| Formula | Case | Theory | Clamped-ion piezoelectric constant e33 [C/m²] | Internal-strain part of the piezoelectric constant e33 [C/m²] | Clamped-ion elastic constant C33 [GPa] |
|---|---|---|---|---|---|
| wurtzite GaN with 25% Be and 25% Ge on the cation sublattice | fully relaxed, single Ga24Be12Ge12N48 SQS, single domain | r2SCAN+rVV10 | -0.81 | 1.34 | 498 |